Calculated properties

Formula; Symmetry; System; Theory; Remark; Result
I:CdSe in the wurtzite (P6₃mc) structure at [I] = 4.9×10²⁰ cm⁻³, i.e. 2.78% of the Se sites; -; periodic dopant array, charge state q = 0, cell fixed to the undoped r2SCAN+rVV10 lattice, no SOC; HSE06 on r2SCAN geometries; not checked against measurements; "rigid-band Fermi level above the CBM of the pristine host at the same electron density 1.107 eV; DOS(EF) of the pristine host under equivalent rigid-band electron doping 1e+21 per eV per cm³"
ZrSi2 thermal ALD on ZrSi2(021), Si-terminated (axes c < a < b), Zr(N(CH3)2)4 dose followed by SiH4 dose; -; doses: 10 Pa for 2 s then 100 Pa for 10 s, with 5 s purges; a mean-field microkinetic model on RPBE//rev-vdW-DF2 (worse than guessing on published processes); "this model missed its lab check; growth from the precursor alone may be false; the model has no sink for the precursor's carbon, so any that stays limits growth; no growth of ZrSi2; that may be false, as this functional puts deposition too far uphill"; "net Si atom uptake per ALD cycle at 100 °C 0.00 atoms/nm²; net Zr atom uptake per ALD cycle at 100 °C 0.00 atoms/nm²; net Si atom uptake per ALD cycle at 200 °C 0.00 atoms/nm²; net Zr atom uptake per ALD cycle at 200 °C 0.00 atoms/nm²; net Si atom uptake per ALD cycle at 300 °C 0.0059 atoms/nm²; net Zr atom uptake per ALD cycle at 300 °C 0.00 atoms/nm²"
cubic rocksalt (B1) AlN with beryllium and zirconium substituting 4.17% and 4.17% of the cations, respectively; -; σ = 0, single SQS configuration, Al44Be2Zr2N48; DFT (r2SCAN); not checked against measurements; lattice constant a 4.073 angstrom
clean Mo(110) surface; -; "surface Mo atom (bonded to 10 Mo, and to N of the adsorbate; 0.2 Å above the adsorbate-free surface's top heavy atom; one of 3 alike) beside intact adsorbed Ta(NtBu)(NEt2)3, θ = 0.65 nm⁻²"; PBEsol ΔSCF on r2SCAN+rVV10 geometries; its lab check passed, but had no case like this; "EB(Mo 3d5/2) (EF = 0, calibrated to one experimental line) 227.82 eV; Mo 3d5/2 binding energy shift relative to the substrate peak -0.07 eV"
Si; Fd-3m; Pd on Si's site at the 30° Shockley partial, Burgers vector 1/6⟨112⟩, line along ⟨110⟩, glide plane (111), core structure: glide set, with its core atoms paired along the line, one defect per 15.4 Å of line; HSE06 on r2SCAN geometries; the same calculation in r2SCAN missed its lab check; "Eb to the dislocation (q = 0, Eb > 0 attractive) 1.33 eV; Eb to the dislocation (q = -1, Eb > 0 attractive) 1.42 eV"
amorphous In-Ga-Zn oxide (In:Ga:Zn = 1:2:1); -; "O atom (of a hydroxyl; neighbours Ga at 1.89 Å (which has 4 O), In at 2.23 Å (6 O); H at 0.975 Å; 0.98 Å from the defect) at interstitial H (charge +1; as a hydroxyl; nearest metals Ga at 2.5 Å, In at 2.7 Å, In at 3.0 Å, Zn at 3.0 Å and Ga at 3.1 Å), 1 eV broadening, energy scale calibrated to ZnO's measured peak"; LAK with a full core hole on r2SCAN geometries; "such values missed their lab check; a learned potential made the glass"; "O K-edge absorption onset at a cross section of 0.25 Mb 534.07 eV; centre of gravity of the oxygen K-edge X-ray absorption spectrum over 528–548 eV 539.38 eV; O K-edge XAS peak position (1st of 3 peaks) 536.6 eV; O K-edge XAS peak position (peak 2 of 3) 539.3 eV; hν at O K-edge XAS peak 3 of 3 545.1 eV"
bare Cu2O(111); -; "C atom (bonded to H, N and C; one of 2 alike) of intact adsorbed pyridine, coverage 0.81 per nm²"; r2SCAN ΔSCF on r2SCAN+rVV10 geometries; "not checked against measurements; another termination may be more stable; the surface is metastable, as it has a lower form; includes a rearrangement of the slab; less sure, as electrons probably drifted into a level that the hole pulls down"; "C 1s chemical shift relative to C bonded to H, N and another C in gas-phase pyridine -0.09 eV; final-state (screening) part of the C 1s shift (relative to C bonded to H, N and C in gaseous pyridine) -1.88 eV"
splitting of Al(OH)2(H2O)-NHAl(OH)2(H2O) (model cluster for AlN) at its Al–N bond by the HF2⁻ anion together with the NH4⁺ cation in aqueous medium; -; route starting with metal binding of the new group, in 1 M pre-associated etchant with 3 extra explicit solvent waters; PBE0-D3(BJ)/SMD//B3LYP-D4; "this method missed its lab check; the metal has fewer neighbors than in many solids, so may react far more easily than its film; the metal may hold too few waters; ωB97M-V's barriers on metals are below measured ones; forms with a further bridge, which can be much lower, were left out"; "overall free-energy barrier ΔG‡ (25 °C, largest climb from the reactants or any earlier minimum) 52.0 kJ mol⁻¹; log10 of the pseudo-first-order Eyring rate constant per bond in s⁻¹ at 25 °C and 1 mol/L preassociated etchant 3.7"
low-cristobalite SiO2(101) (single-silanol coverage: 4.9 nm⁻²); -; "band of the Si-O stretch of O bonded to Si and Sn (mixed with the Sn-O stretch of O bonded to Si and Sn; one mode per cell) at the reacting site after the step O-SiMe3* + Sn(NMe2)4 → O-Sn(NMe2)3* + SiMe3(NMe2) (earlier: SiMe3(NMe2) binds at O-H and loses NMe2 as HNMe2), lateral cell size 1.6 nm²"; rev-vdW-DF2; the product may have lower forms; average interatomic distance in the bonds that stretch 1.612 angstrom
the aqueous cleavage of the Si-N bond of Si(NH2)(OH)2-NHSiH3 (a cluster model of silicon nitride) by HF2⁻ with NH4⁺; -; 3 further explicit waters, etchant at 1 mol/L, its parts already together, an alternative to the lowest path found, associative path; PBE0-D3(BJ)/SMD//B3LYP-D4; "this method missed its lab check; ωB97M-V's Si-N barriers are far below those from measured etch rates"; overall free-energy barrier ΔG‡ (25 °C, largest climb from the reactants or any earlier minimum) 59.2 kJ mol⁻¹
the reaction Ru(acac)2* → Ru(acac)* + acac* on Al/Ru-terminated RuAl(110); -; acac: acetylacetonate; rev-vdW-DF2; "a much lower path may exist; DFT didn't follow the whole path"; "Ru-O separation at the saddle point for the dissociating bond 2.77 angstrom; magnitude of the imaginary vibrational wavenumber at the saddle point, slab kept rigid 70 cm-1; q_Bader(ads) at the TS -2.20 e; change in forward activation energy on including zero-point energy -0.10 eV"
o-HfO2; Pca2_1; complex formed by a Sc-for-Hf substitution and a Zr-for-Hf substitution, charge 0, spin 1/2, about C1 symmetry, nucleus: Sc with 7 O at 2.11 to 2.30 Å, part of the defect, 2.16 Å from the atom with the most spin; DD-PBE0 on HSE06 geometries; the electron may be partly the host's own; net unpaired spin inside the atomic Voronoi polyhedron -0.010 electrons
interstitial Ni atom in low-density a-SiO2; -; charge state q = +1, arithmetic mean over cells; PBEsol on r2SCAN geometries; "not checked against measurements; the glass is a bond-switching model"; Em for migration 10 Å away from the lowest-energy site 0.87 eV
Al substituting for Zr paired with an O vacancy at the 180° domain wall on (010) in polar orthorhombic (Pca2₁) ZrO2; -; wall conserving the tetragonal pattern and polar-layer registry, q = +1 complex involving a 3-coordinate O site, at (0, 0, 0) and (0.25, -0.25, -0.25) in the paraelectric parent cell, one per 54 Å² of wall; HSE06 on r2SCAN+rVV10 geometries; "not checked against measurements; uncorrected for its images' field, which can attract the wall"; absolute difference in defect energy between the two domains 0.107 eV
bare (110) facet of RuO2; -; etch step SF6(g) → 2 F (each on 1 Ru) + SF4 (near the surface, with no covalent bond to it) (SF6 breaking its S-F bond), lateral cell area of 1.18 nm²; RPBE//r2SCAN+rVV10; "not checked against measurements; its electronic state is in doubt; r2SCAN+rVV10's magnetism here may be an artefact"; "intrinsic activation energy (relative to the adsorbed reactant) 0.22 eV; energy of the TS referenced to the separated reactants 0.59 eV; reverse barrier 1.93 eV; overall activation energy, taken as the largest climb from any state to a later one 0.59 eV"
C; Fd-3m; substitutional Cr dopant, charge-state-specific ground-state geometry; DD-r2SCAN; -; "charge-state -1 relaxation volume, Fermi level pinned to the valence band edge 10.1 Å3; relaxation volume of the defect with charge -1, electron chemical potential at the CBM 9.3 Å3; lower bound over defect orientations of the formation energy change per unit tensile biaxial strain in the (001) plane, charge -1, Fermi level at VBM -557 meV/%; largest (most positive) strain derivative of the formation energy among defect orientations, (001) biaxial tension, charge state -1, Fermi level at the valence band maximum -478 meV/%; rate of change of the formation energy with uniaxial-stress tensile strain along [110], q = -1, Fermi energy at the valence band edge, lowest value over orientations -276 meV/%; upper limit over orientations of the formation energy vs. tensile strain slope, uniaxial stress along [110], charge -1, Fermi energy at the valence band edge -237 meV/%"
S added to a regular Si-Si bond near the interface of SiO2 on Si-strained Si0.75Ge0.25(001); -; Si0.75Ge0.25 side of interface 1, d = 1.6 Å; HISS; "one site in one model; shallow levels aren't counted"; charge state stable throughout the band gap of Si0.75Ge0.25 0.00 e
polar orthorhombic (Pca21) ZrO2 with V on 6.25% of the cation sites and N on 3.12% of the anion sites; -; stress-free, one quasi-random Zr30V2O62N2 cell, uniform polarization reversal with oxygen crossing the cation planes, through Pbcm; DFT-LDA; not checked against measurements; "ferroelectric switching barrier 114.3 meV per formula unit; energy of the switched state relative to the initial state, with the dopant sites unchanged 0.3 meV per formula unit; ½ΔP on switching, c-axis component 69.9 μC cm⁻²"
clean Si(001)-2×1, with its top layer of As; -; reaction In (adatom) + As (top layer) → In (top layer) + As (adatom) (an adatom's exchange into the top layer), 2.36 nm² cell; rev-vdW-DF2//r2SCAN+rVV10; not checked against measurements; reaction energy 0.86 eV
In at the Σ13 (510)[001] symmetric tilt grain boundary in fcc Cu; -; substituting for Cu 1.2 Å from the boundary plane, one solute atom per 0.98 nm²; DFT (r2SCAN); this method missed its lab check; E_seg relative to a substitutional site in bulk Cu (negative if bound) -0.36 eV
cubic rocksalt (B1) AlN with magnesium and zirconium substituting 25% and 25% of the cations, respectively; -; σ = 0, single SQS configuration, Al24Mg12Zr12N48; DFT (PBEsol); the same calculation in r2SCAN+rVV10 missed its lab check; energy difference from the wurtzite phase, E − E_wurtzite -138.3 meV per formula unit
bare Ir(111) surface; -; ordered monolayer of the alkyne C20H38 (R-C≡CH → RCC* + ½ H2, R = octadecyl); rev-vdW-DF2; "not checked against measurements; a thicker slab probably binds a little more strongly; a small difference, which magnifies errors"; "reaction energy per additional molecule as coverage goes from 3.93 to 4.49 nm⁻² (negative if favourable) -2.1 eV; reaction energy per additional molecule as coverage goes from 4.49 to 5.24 nm⁻² (negative if favourable) -1.5 eV"
N diffusion along the coincidence interface of Rh(111) with N-terminated WC-type TaN(0001); -; matched at 16:13 surface cells, rotated by 13.9°, TaN strained by 1.5% and 1.5%; DFT (PBEsol); "the same calculation in r2SCAN missed its lab check; an idealized interface"; "total activation energy for diffusion along [-101] 1.12 eV; total activation energy for diffusion along [1-21] 1.12 eV; change in diffusion activation energy from bulk to boundary (direction of lowest activation energy) -0.27 eV; Ea,gb(min) − Ea,bulk + ΔE_seg -0.34 eV"
a free-standing (001) film of 6 cation layers cut from monoclinic (P21/c) HfO2; -; 2×1 cell, bare, doped with 2 In for Hf and 1 O vacancy per 53 Å² cell, dopants in the second cation layer; r2SCAN on r2SCAN+rVV10 geometries; the same calculation in r2SCAN+rVV10 missed its lab check; In segregation energy relative to the film center, negative when favorable -0.112 eV per In
ordered Hf0.5Zr0.5O2; Pc; complex formed by a Sr-for-Hf substitution and a Sr-for-Hf substitution, polar orthorhombic phase, Hf and Zr in alternate (001) planes, charge -1, spin 1/2, about C1 symmetry, nucleus: O with 1 O at 2.06 Å, 1 Hf at 2.11 Å, 1 Zr at 2.11 Å and 1 Sr at 2.28 Å, with the most spin; r2SCAN on HSE06 geometries; this charge is never the stable one; "quadrupolar coupling constant χ of oxygen-17 -8.52 MHz; net unpaired spin inside the atomic Voronoi polyhedron 0.548 electrons"
AbC AbC-stacked PtSSe/PtSe2 heterobilayer with PtSSe on top, ordered Se-Pt-S from the bottom; -; registry given bottom first, anions in caps, strained to a shared lattice constant a; rev-vdW-DF2; not checked against measurements; "VBM relative to the vacuum level above -5.918 eV; CBM energy referenced to the top-surface vacuum level -5.409 eV"
a-InGaZnO (In:Ga:Zn = 3:2:1); -; "Ga atom (bonded to 4 O; 2.74 Å from the defect) at interstitial H (charge -1; as H on metal; nearest metals In at 1.8 Å, Zn at 2.1 Å, Ga at 2.7 Å, Zn at 3.1 Å and Ga at 3.5 Å)"; LAK on r2SCAN geometries; "such values missed their lab check; a learned potential made the glass; usually not the lowest form at this charge"; nuclear quadrupole coupling constant C_Q of ⁷¹Ga 19.1 MHz
magnesium- and silicon-codoped wurtzite AlN, with 16.7% and 16.7% of cation sites occupied, respectively; -; (0001) epitaxial film, biaxial strain of +2%, alloy modelled by one Al32Mg8Si8N48 SQS, spatially uniform P reversal passing through hexagonal BN-like layers; DFT (PBEsol); "the same calculation in r2SCAN+rVV10 missed its lab check; real films switch at far lower fields"; "intrinsic coercive field from the maximum slope of the switching path, forward 27.4 MV/cm; intrinsic Ec from the steepest slope of the path (backward) 27.4 MV/cm"
amorphous Ga-Zn mixed oxide with a molar Ga-to-Zn ratio of 2:1; -; "O atom (bonded to 2 Ga and 1 Zn; 3.79 Å from the defect) at interstitial H (charge -1; as a hydroxyl; nearest metals Ga at 2.4 Å, Ga at 2.6 Å, Ga at 2.9 Å, Zn at 3.0 Å and Ga at 3.1 Å)"; DFT (r2SCAN); "not checked against measurements; a learned potential made the glass; metals trap two of the electrons; without the cell's charged background, about 0.2 eV higher per unit of positive charge; with the core hole its sign may differ"; "initial-state chemical shift of the O 1s binding energy from its mean in the defect-free film -0.11 eV; O 1s binding energy shift without final-state effects, relative to the same atom in the absence of the defect 0.11 eV"
TaSi2; P6_222; free-standing (10-10) slab, 0.37 nm thick,, atomic layers: 5, termination: Si on both faces, as-cut spacing to next Si layer: 0.66 Å, temperature: 300 K, transport direction: [1-210]; PBEsol + non-self-consistent spin-orbit coupling on rescaled r2SCAN geometries; not checked against measurements; "ballistic conductance per unit width 3.05 G₀/nm; ballistic electrical conductance divided by cross-section area 0.644 ×10¹⁵ S/m²; per-area ballistic conductance ratio (G/A)/(G/A)_bulk 1.73; conductivity relative to bulk at the same constant relaxation time 1.82"
Ni; Fm-3m; kink in the A step (close-packed, with a square microfacet) on the (111) surface, unreconstructed, from the vicinal (9 7 13) surface with kinks 6.1 Å apart and terraces 8.2 Å wide; LDA on rescaled PBEsol geometries; the same calculation in r2SCAN+rVV10 missed its lab check; "kink formation energy Ek 200 meV; estimated mean separation of thermally excited kinks (25 °C, independent-kink approximation) 300 nm; estimated mean separation of thermally excited kinks (200 °C, independent-kink approximation) 17 nm; estimated mean separation of thermally excited kinks (400 °C, independent-kink approximation) 4.1 nm"
interstitial H in amorphous In-Sn-Zn oxide (In:Sn:Zn = 4:1:1); -; charge -1, as a hydroxyl whose O is bonded to In at 2.05 Å, In at 2.15 Å, In at 2.63 Å, with the next O 1.61 Å from H; DFT (r2SCAN); "a learned potential made the glass; this method's wavenumbers just missed their lab check"; "ω(O-H), harmonic stretch 3312 cm-1; oxygen–hydrogen bond length 0.978 angstrom; QTAIM charge of H 0.60 e"